Relaxed structures from a DFT study of Ti on Mo's site next to interstitial H in MoS2 (P63/mmc); 2H polytype, at the measured lattice

They can include metastable forms, forms that only their symmetry keeps from distorting, and reference structures, such as a clean host or a free molecule. Many lattices were held, and may come from another functional. Learned potentials proposed many of the starting structures, and made any amorphous part.

A supercell with the defect (1 H, 23 Mo, 48 S and 1 Ti atoms, charge -1), relaxed in r2SCAN:
73
Lattice="0 10.9777 0 9.507 -5.4889 0 -3.169 0 -12.324" pbc="T T T"
S 3.173 -1.837 -10.807
S 6.328 -1.838 -10.804
S -1.604 0.897 -10.807
S 1.595 0.897 -10.807
S 4.754 0.907 -10.804
S -0.004 3.649 -10.758
S 3.17 3.651 -10.804
S 6.325 3.652 -10.807
S -1.596 6.417 -10.815
S 1.587 6.417 -10.815
S 4.744 6.395 -10.804
S -0.004 9.149 -10.799
Mo 6.314 -3.664 -9.25
Mo 1.595 -0.936 -9.251
Ti -0.005 1.749 -9.259
Mo 3.181 1.825 -9.25
Mo -1.634 4.613 -9.255
Mo 1.624 4.613 -9.255
Mo -0.005 7.316 -9.256
Mo -1.606 10.042 -9.251
Mo 4.749 -0.923 -9.249
Mo 6.331 1.829 -9.25
Mo 4.747 4.566 -9.248
Mo 3.165 7.317 -9.249
S -0.005 3.651 -7.817
S 3.171 -1.836 -7.693
S 6.326 -1.839 -7.698
S -1.606 0.893 -7.698
S 1.596 0.892 -7.698
S 4.752 0.908 -7.694
S 3.172 3.649 -7.698
S 6.327 3.653 -7.693
S -1.594 6.421 -7.694
S 1.585 6.421 -7.693
S 4.746 6.397 -7.693
S -0.004 9.145 -7.706
H -0.005 3.939 -6.493
S 6.336 -3.648 -4.63
S 1.585 -0.902 -4.63
S 4.752 -0.903 -4.63
S 7.919 -0.901 -4.622
S 0.001 1.839 -4.626
S 3.17 1.84 -4.63
S 6.338 1.843 -4.629
S 1.588 4.588 -4.622
S 4.754 4.585 -4.629
S 7.922 4.586 -4.631
S 0 7.334 -4.63
S 3.168 7.331 -4.629
Mo 7.922 -4.563 -3.076
Mo 3.169 -1.817 -3.076
Mo 6.335 -1.82 -3.074
Mo 1.588 0.926 -3.074
Mo 4.755 0.926 -3.075
Mo 7.923 0.931 -3.074
Mo 0.001 3.67 -3.068
Mo 3.173 3.668 -3.073
Mo 6.339 3.672 -3.075
Mo 1.584 6.418 -3.073
Mo 4.754 6.414 -3.075
Mo 0.001 9.162 -3.075
S 6.337 -3.649 -1.52
S 1.585 -0.903 -1.52
S 4.752 -0.904 -1.52
S 7.92 -0.902 -1.52
S 0 1.839 -1.519
S 3.171 1.84 -1.518
S 6.337 1.842 -1.52
S 1.587 4.585 -1.518
S 4.754 4.584 -1.519
S 7.923 4.586 -1.52
S -0.001 7.333 -1.52
S 3.169 7.331 -1.52

A supercell with the defect (1 H, 23 Mo, 48 S and 1 Ti atoms, charge -1), relaxed in HSE06:
73
Lattice="0 10.9777 0 9.507 -5.4889 0 -3.169 0 -12.324" pbc="T T T"
S 3.173 -1.836 -10.792
S 6.325 -1.835 -10.787
S -1.607 0.896 -10.793
S 1.598 0.896 -10.793
S 4.753 0.909 -10.788
S 3.173 3.654 -10.787
S 6.325 3.653 -10.792
S -1.598 6.417 -10.798
S 1.589 6.417 -10.798
S 4.744 6.397 -10.788
S -0.004 9.147 -10.783
S -0.004 3.65 -10.736
Mo 6.312 -3.66 -9.25
Mo 1.596 -0.938 -9.252
Ti -0.005 1.745 -9.259
Mo 3.184 1.829 -9.25
Mo 6.331 1.832 -9.25
Mo -1.639 4.616 -9.252
Mo 1.629 4.616 -9.252
Mo -0.005 7.315 -9.256
Mo -1.606 10.04 -9.252
Mo 4.747 -0.921 -9.249
Mo 4.75 4.568 -9.249
Mo 3.166 7.32 -9.25
S -0.005 3.654 -7.832
S 3.17 -1.835 -7.71
S 6.321 -1.837 -7.714
S -1.608 0.891 -7.713
S 1.599 0.891 -7.713
S 4.752 0.91 -7.711
S 3.177 3.651 -7.714
S 6.328 3.654 -7.71
S -1.596 6.424 -7.71
S 1.587 6.424 -7.709
S 4.746 6.399 -7.71
S -0.004 9.145 -7.724
H -0.005 3.919 -6.507
S 6.336 -3.649 -4.613
S 1.585 -0.902 -4.613
S 4.752 -0.904 -4.613
S 7.919 -0.901 -4.606
S 0.001 1.838 -4.61
S 3.17 1.84 -4.613
S 6.338 1.843 -4.612
S 1.588 4.587 -4.606
S 4.754 4.584 -4.613
S 7.922 4.586 -4.614
S 0 7.333 -4.613
S 3.168 7.331 -4.612
Mo 7.922 -4.563 -3.075
Mo 3.169 -1.818 -3.075
Mo 6.335 -1.82 -3.074
Mo 1.587 0.926 -3.074
Mo 4.754 0.926 -3.074
Mo 7.923 0.93 -3.074
Mo 0.001 3.669 -3.069
Mo 3.172 3.667 -3.073
Mo 6.339 3.671 -3.075
Mo 1.584 6.418 -3.073
Mo 4.753 6.414 -3.075
Mo 0.001 9.161 -3.075
S 6.337 -3.649 -1.536
S 1.585 -0.903 -1.535
S 4.752 -0.904 -1.536
S 7.92 -0.903 -1.536
S 0 1.839 -1.535
S 3.171 1.84 -1.534
S 6.337 1.842 -1.536
S 1.587 4.585 -1.535
S 4.754 4.584 -1.535
S 7.923 4.586 -1.536
S -0.001 7.332 -1.535
S 3.169 7.331 -1.536

A supercell with the defect (1 H, 23 Mo, 48 S and 1 Ti atoms, charge -1), relaxed in PBEsol:
73
Lattice="0 10.9777 0 9.507 -5.4889 0 -3.169 0 -12.324" pbc="T T T"
S 3.174 -1.84 -10.806
S 6.33 -1.841 -10.802
S -1.606 0.895 -10.805
S 1.595 0.895 -10.805
S 4.752 0.904 -10.803
S -0.005 3.648 -10.753
S 3.166 3.648 -10.801
S 6.322 3.65 -10.807
S -1.597 6.417 -10.813
S 1.586 6.416 -10.813
S 4.743 6.392 -10.803
S -0.005 9.15 -10.797
Mo 6.314 -3.669 -9.252
Mo 1.597 -0.938 -9.254
Mo 4.749 -0.926 -9.251
Ti -0.006 1.749 -9.255
Mo 3.18 1.82 -9.252
Mo 6.329 1.827 -9.252
Mo -1.633 4.613 -9.254
Mo 1.62 4.614 -9.254
Mo 4.745 4.563 -9.251
Mo -0.006 7.316 -9.258
Mo 3.165 7.316 -9.252
Mo -1.61 10.04 -9.254
S -0.006 3.649 -7.826
S 3.172 -1.839 -7.699
S 6.325 -1.842 -7.703
S -1.61 0.887 -7.702
S 1.598 0.887 -7.702
S 4.751 0.905 -7.7
S 3.17 3.646 -7.703
S 6.324 3.65 -7.699
S -1.596 6.423 -7.699
S 1.585 6.423 -7.698
S 4.744 6.393 -7.699
S -0.005 9.146 -7.712
H -0.006 3.941 -6.479
S 6.337 -3.647 -4.626
S 1.586 -0.9 -4.626
S 4.753 -0.901 -4.626
S 7.922 -0.899 -4.619
S 0.001 1.84 -4.621
S 3.171 1.842 -4.626
S 6.339 1.846 -4.625
S 1.587 4.589 -4.619
S 4.756 4.587 -4.626
S 7.923 4.589 -4.626
S 0.001 7.337 -4.626
S 3.169 7.334 -4.625
Mo 7.923 -4.561 -3.073
Mo 3.17 -1.815 -3.074
Mo 6.337 -1.818 -3.074
Mo 1.589 0.928 -3.072
Mo 4.756 0.928 -3.074
Mo 7.925 0.933 -3.074
Mo 0.002 3.671 -3.067
Mo 3.173 3.67 -3.073
Mo 6.34 3.674 -3.074
Mo 1.585 6.42 -3.073
Mo 4.754 6.416 -3.074
Mo 0.002 9.164 -3.073
S 6.338 -3.647 -1.522
S 1.587 -0.901 -1.52
S 4.754 -0.901 -1.522
S 7.921 -0.9 -1.522
S 0.002 1.841 -1.519
S 3.172 1.842 -1.52
S 6.338 1.844 -1.522
S 1.588 4.588 -1.52
S 4.754 4.586 -1.521
S 7.923 4.588 -1.521
S 0.001 7.335 -1.521
S 3.17 7.333 -1.522

A supercell with the defect (1 H, 23 Mo, 48 S and 1 Ti atoms, charge -1), relaxed in RPBE:
73
Lattice="0 10.9777 0 9.507 -5.4889 0 -3.169 0 -12.324" pbc="T T T"
S 3.175 -1.839 -10.82
S 6.33 -1.84 -10.816
S -1.605 0.895 -10.821
S 1.596 0.895 -10.821
S 4.753 0.905 -10.816
S -0.004 3.648 -10.769
S 3.168 3.649 -10.816
S 6.323 3.651 -10.82
S -1.596 6.417 -10.828
S 1.587 6.416 -10.828
S 4.744 6.393 -10.817
S -0.004 9.149 -10.811
Mo 1.598 -0.937 -9.251
Ti -0.005 1.747 -9.257
Mo -1.632 4.613 -9.254
Mo 1.622 4.613 -9.254
Mo -0.005 7.316 -9.255
Mo -1.608 10.041 -9.251
Mo 6.316 -3.668 -9.25
Mo 4.75 -0.925 -9.249
Mo 3.18 1.822 -9.25
Mo 6.33 1.828 -9.249
Mo 4.746 4.564 -9.248
Mo 3.166 7.316 -9.249
S -0.005 3.648 -7.81
S 3.173 -1.837 -7.68
S 6.327 -1.841 -7.685
S -1.607 0.889 -7.683
S 1.598 0.889 -7.683
S 4.752 0.906 -7.681
S 3.171 3.648 -7.684
S 6.326 3.652 -7.68
S -1.595 6.422 -7.68
S 1.586 6.422 -7.68
S 4.746 6.395 -7.68
S -0.004 9.146 -7.693
H -0.005 3.942 -6.479
S 6.336 -3.647 -4.644
S 1.585 -0.9 -4.644
S 4.752 -0.902 -4.644
S 7.918 -0.899 -4.636
S 0 1.839 -4.639
S 3.17 1.842 -4.643
S 6.338 1.845 -4.643
S 1.588 4.589 -4.635
S 4.754 4.586 -4.643
S 7.922 4.588 -4.644
S 0 7.335 -4.643
S 3.168 7.333 -4.643
Mo 7.922 -4.561 -3.076
Mo 3.169 -1.816 -3.076
Mo 6.335 -1.818 -3.075
Mo 1.588 0.928 -3.074
Mo 4.755 0.928 -3.076
Mo 7.923 0.932 -3.075
Mo 0.001 3.671 -3.07
Mo 3.173 3.669 -3.074
Mo 6.339 3.673 -3.076
Mo 1.584 6.42 -3.074
Mo 4.753 6.416 -3.076
Mo 0.001 9.164 -3.076
S 6.337 -3.648 -1.508
S 1.585 -0.902 -1.507
S 4.752 -0.902 -1.508
S 7.92 -0.901 -1.508
S 0 1.84 -1.506
S 3.171 1.841 -1.505
S 6.337 1.844 -1.508
S 1.587 4.587 -1.506
S 4.753 4.586 -1.507
S 7.922 4.587 -1.508
S -0.001 7.334 -1.507
S 3.169 7.332 -1.508
